Calculated properties

crystal, case, functional, remark, net Bader charge of the rhodium atom in the ground state [e], Bader charge of Rh with the core hole (hole charge included) [e]
bare Rh(111), "surface Rh atom (bonded to 9 Rh, and to C of the adsorbate; 0.1 Å above the adsorbate-free surface's top heavy atom) beside the adsorbed product of the step ZnEt2 → ZnEt* + Et*, coverage 1.01 per nm²", r2SCAN on r2SCAN+rVV10 geometries, the product may have lower forms, 0.06, -0.08